Computed values

Compound & Case & Functional & Remark & Result \\
\hline
amorphous indium-gallium oxide (1:1 In:Ga) & O atom (neighbours Ga at 2.01 Å (which has 5 O), In at 2.12 Å (5 O), In at 2.16 Å (5 O), In at 2.32 Å (5 O); 2.4 Å from the defect) at an O vacancy (charge +2; the missing O was bonded to 1 In and 2 Ga; nearest metals Ga at 1.9 Å, Ga at 2.1 Å, In at 2.4 Å, In at 3.4 Å and In at 3.6 Å), 1 eV smearing, energy calibration from the experimental ZnO peak position & r²SCAN with half a core hole & not checked against measurements; a learned potential made the glass & cross section at the 1st of 3 maxima in the O K-edge NEXAFS spectrum 1.40 Mb; O K-edge absorption cross section at the 2nd of 3 peaks 1.00 Mb; O K-edge absorption cross section at the 3rd of 3 peaks 0.53 Mb \\
amorphous indium-zinc oxide (1:2 In:Zn) & O atom (neighbours Zn at 1.96 Å (which has 4 O), Zn at 2.00 Å (4 O), Zn at 2.04 Å (4 O), In at 2.30 Å (6 O)), quenched, defect-free, sample ID 2, 1 eV broadening applied, energy calibrant: measured ZnO peak & LAK with a full core hole on r²SCAN geometries & not checked against measurements; a learned potential made the glass & cross section at the 1st of 3 maxima in the O K-edge NEXAFS spectrum 1.08 Mb; O K-edge absorption cross section at the 2nd of 3 peaks 0.97 Mb; O K-edge absorption cross section at the 3rd of 3 peaks 0.38 Mb \\
amorphous InGaZnO$_4$ quenched at 270 K/ps & O atom (of a hydroxyl; neighbours Ga at 1.93 Å (which has 4 O), In at 2.35 Å (6 O); H at 0.975 Å; 0.97 Å from the defect) at interstitial H (charge +1; as a hydroxyl; nearest metals Ga at 2.4 Å, In at 2.6 Å, In at 2.8 Å, Zn at 2.9 Å and Ga at 3.1 Å), 1 eV smearing, energy calibration from the experimental ZnO peak position & r²SCAN with a full core hole & not checked against measurements; a learned potential made the glass & absorption cross-section at the only O K-edge peak 1.96 Mb \\
a-In–Ga–Zn–O with cation ratio In:Ga:Zn = 1:4:1 & O atom (neighbours Ga at 1.84 Å (which has 4 O), Ga at 1.87 Å (5 O), In at 2.19 Å (5 O)), quenched, defect-free, sample ID 4, 1 eV broadening applied, energy calibrant: measured ZnO peak & r²SCAN with a full core hole & not checked against measurements; a learned potential made the glass & cross section at the 1st of 3 maxima in the O K-edge NEXAFS spectrum 1.09 Mb; O K-edge absorption cross section at the 2nd of 3 peaks 0.81 Mb; O K-edge absorption cross section at the 3rd of 3 peaks 0.41 Mb \\
amorphous In-Ga-Zn oxide (In:Ga:Zn = 5:1:6) & O atom (neighbours Zn at 1.96 Å (which has 4 O), In at 2.13 Å (5 O), In at 2.17 Å (6 O), In at 2.22 Å (5 O)), defect-free, quenched sample 7, 1 eV broadening, energy scale calibrated to ZnO's measured peak & r²SCAN with half a core hole & not checked against measurements; a learned potential made the glass & cross section at the 1st of 3 maxima in the O K-edge NEXAFS spectrum 1.27 Mb; O K-edge absorption cross section at the 2nd of 3 peaks 0.75 Mb; O K-edge absorption cross section at the 3rd of 3 peaks 0.71 Mb \\
amorphous Ga-Zn oxide (Ga:Zn = 5:1) & O atom (neighbours Ga at 1.89 Å (which has 4 O), Ga at 1.90 Å (4 O), Ga at 2.02 Å (5 O), Ga at 2.05 Å (5 O); 3.69 Å from the defect) at an O vacancy (charge +2; the missing O was bonded to 3 Ga; nearest metals Ga at 1.8 Å, Ga at 1.9 Å, Ga at 2.6 Å, Ga at 3.2 Å and Ga at 3.3 Å), 1 eV broadening, energy scale calibrated to ZnO's measured peak & r²SCAN with a full core hole & not checked against measurements; a learned potential made the glass; includes a lasting rearrangement of the glass & cross section at the 1st of 3 maxima in the O K-edge NEXAFS spectrum 1.45 Mb; O K-edge absorption cross section at the 2nd of 3 peaks 0.97 Mb; O K-edge absorption cross section at the 3rd of 3 peaks 0.64 Mb \\
a-Ga$_2$O$_3$ & O atom (of a hydroxyl; neighbours Ga at 1.90 Å (which has 5 O), Ga at 2.10 Å (6 O); H at 0.973 Å; 0.97 Å from the defect) at interstitial H (charge +1; as a hydroxyl; nearest metals Ga at 2.3 Å, Ga at 2.6 Å, Ga at 2.7 Å, Ga at 2.7 Å and Ga at 2.9 Å), 1 eV smearing, energy calibration from the experimental ZnO peak position & r²SCAN with a full core hole & not checked against measurements; a learned potential made the glass & cross section at the 1st of 2 maxima in the O K-edge NEXAFS spectrum 1.83 Mb; O K-edge absorption cross section at the 2nd of 2 peaks 1.11 Mb \\
amorphous indium-zinc oxide (2:1 In:Zn) & mean spectrum of 8 random O atoms, quenched, defect-free, sample ID 7, 1 eV broadening applied, energy calibrant: measured ZnO peak & r²SCAN with half a core hole & not checked against measurements; a learned potential made the glass & cross section at the 1st of 2 maxima in the O K-edge NEXAFS spectrum 0.99 Mb; O K-edge absorption cross section at the 2nd of 2 peaks 0.95 Mb \\